Relaxed structures from a DFT study of the aqueous cleavage of the Si-O bond of Si(OSiH3)2(OH)-OH (a cluster model of SiO2) by HF2⁻ with NH4⁺; 3 further explicit waters, its parts already together

They can include metastable forms and fragments. Learned potentials proposed many of the starting structures.

The reactants' complex (2 F, 19 H, 1 N, 7 O and 3 Si atoms, singlet), relaxed in B3LYP-D4 in a continuum of water:
32
pbc="F F F"
O 1.456 1.546 0.655
Si 1.263 -0.05 0.887
O 0.072 -0.357 1.949
Si -0.982 -1.388 2.68
O 2.67 -0.595 1.488
Si 3.436 -1.477 2.648
O 0.865 -0.832 -0.492
F -0.348 2.75 -0.829
F -0.006 2.123 -3.008
N -2.558 1.358 0.023
O 1.74 0.047 -2.823
O -2.078 0.258 -3.43
O -1.795 -1.145 -0.993
H 0.781 2.03 0.114
H -0.912 -2.726 2.044
H -0.63 -1.498 4.114
H -2.351 -0.84 2.544
H 4.273 -0.573 3.471
H 4.294 -2.489 1.988
H 2.434 -2.153 3.508
H 1.254 -0.523 -1.363
H -0.166 2.438 -1.979
H -2.38 0.371 -0.278
H -2.656 1.4 1.042
H -1.752 1.951 -0.279
H -3.421 1.702 -0.41
H 2.649 0.383 -2.796
H 1.175 0.84 -2.96
H -2.014 -0.295 -2.623
H -1.367 0.919 -3.325
H -2.123 -2.025 -0.756
H -0.823 -1.15 -0.813

The products' complex (2 F, 19 H, 1 N, 7 O and 3 Si atoms, singlet), relaxed in B3LYP-D4 in a continuum of water:
32
pbc="F F F"
O -0.319 0.14 -2.026
Si 0.316 -1.164 -1.334
O 0.869 -0.874 0.156
Si 1.219 -1.522 1.638
O -0.745 -2.377 -1.35
Si -2.039 -3.172 -0.704
O 3.145 1.667 -0.864
F 1.574 -1.665 -2.207
F 0.713 2.317 -1.619
N -0.049 2.281 0.977
O -2.977 0.556 -1.389
O -2.246 0.479 1.258
O 2.608 1.608 1.826
H 0.12 1.072 -1.891
H 0.608 -0.672 2.681
H 2.686 -1.59 1.808
H 0.644 -2.888 1.707
H -3.229 -2.916 -1.548
H -2.282 -2.681 0.674
H -1.73 -4.619 -0.683
H 2.244 1.906 -1.209
H -0.792 1.564 1.125
H 0.835 2.015 1.46
H -2.074 0.395 -1.745
H 3.336 0.792 -1.234
H 0.17 2.369 -0.045
H -3.531 -0.144 -1.766
H 3.088 2.344 2.234
H -2.583 0.426 0.33
H -2.098 -0.441 1.525
H 2.893 1.612 0.877
H -0.375 3.181 1.34

An intermediate (2 F, 19 H, 1 N, 7 O and 3 Si atoms, singlet), relaxed in B3LYP-D4 in a continuum of water:
32
pbc="F F F"
O -1.252 0.5 -0.212
Si 0.073 -0.178 -1.004
O 0.977 1.291 -0.827
Si 1.283 2.464 -1.932
O 0.141 -0.109 -2.667
Si -0.427 -1.003 -3.924
O 1.222 -1.024 -0.122
F -1.445 0.624 3.781
F -0.874 -1.702 -1.147
N 0.135 -1.424 2.691
O -0.911 2.041 1.961
O -1.594 -3.004 1.125
O 1.761 1.859 1.709
H -2.005 -0.101 -0.112
H 2.251 2.029 -2.97
H 0.047 2.943 -2.603
H 1.884 3.604 -1.191
H 0.134 -2.376 -3.914
H 0.008 -0.32 -5.167
H -1.909 -1.079 -3.916
H 1.066 -1.979 -0.102
H -0.512 -2.086 2.199
H -0.419 -0.691 3.177
H -1.097 1.513 1.136
H 0.742 -0.994 1.977
H 0.711 -1.932 3.369
H -1.226 1.288 2.964
H 2.289 2.671 1.693
H 0.084 2.104 1.972
H -1.372 -2.619 0.248
H -1.367 -3.943 1.053
H 1.599 1.633 0.758

An intermediate (2 F, 19 H, 1 N, 7 O and 3 Si atoms, singlet), relaxed in B3LYP-D4 in a continuum of water:
32
pbc="F F F"
O -0.1 -1.133 1.049
Si -0.015 -1.59 -0.761
O -1.383 -0.678 -0.965
Si -2.273 -0.211 -2.269
O 1.441 -0.809 -0.872
Si 2.504 -0.457 -2.077
O -0.067 -3.166 -0.235
F -0.207 1.362 1.434
F 0.011 -2.065 -2.415
N -2.839 1.435 1.284
O 0.182 2.492 -0.965
O 2.095 -1.56 2.436
O 2.279 1.161 2.363
H -0.174 -0.135 1.2
H -1.432 0.442 -3.3
H -2.985 -1.365 -2.872
H -3.274 0.765 -1.773
H 3.114 -1.692 -2.63
H 1.849 0.295 -3.175
H 3.572 0.383 -1.485
H -0.011 -3.816 -0.951
H 0.7 -1.415 1.59
H -3.129 1.954 0.447
H -3.264 1.869 2.111
H -1.782 1.444 1.367
H -3.17 0.467 1.205
H 0.353 3.429 -0.794
H 0.062 2.092 -0.072
H 2.264 -0.587 2.523
H 1.96 -1.882 3.341
H 2.367 1.642 3.199
H 1.351 1.327 2.062

An intermediate (2 F, 19 H, 1 N, 7 O and 3 Si atoms, singlet), relaxed in B3LYP-D4 in a continuum of water:
32
pbc="F F F"
O -0.981 0.384 -0.747
Si -0.305 -1.044 -0.231
O -0.108 -2.288 -1.304
Si -1.016 -3.577 -1.778
O 0.3 -1.141 1.308
Si -0.277 -1.717 2.739
O 1.427 -0.489 -0.743
F -1.845 -1.608 0.26
F 2.178 1.671 0.245
N 0.613 2.27 2.282
O 0.664 2.377 -1.761
O -2.027 1.782 1.375
O 1.591 0.285 -3.298
H -0.407 1.076 -1.151
H -2.305 -3.142 -2.369
H -1.281 -4.493 -0.642
H -0.233 -4.3 -2.809
H -1.446 -0.936 3.209
H 0.819 -1.579 3.729
H -0.651 -3.148 2.629
H 1.775 0.361 -0.287
H -0.384 2.13 1.992
H 0.752 3.248 2.554
H 1.295 2.299 -0.997
H 1.53 -0.332 -1.725
H 0.822 1.676 3.09
H 0.369 3.299 -1.791
H 0.909 -0.103 -3.867
H -2.496 2.57 1.062
H -1.769 1.293 0.557
H 1.224 1.15 -3.008
H 1.261 2.026 1.478
